According to DD-RSH-CAM, rhombohedral lutetium oxyfluoride in R-3m has a calculated lowest direct bandgap of 8.930 eV. According to vdW-DF2, C46H26Br6N8O12 in P-1 (at 3 GPa) has a calculated lowest direct bandgap of 1.204 eV.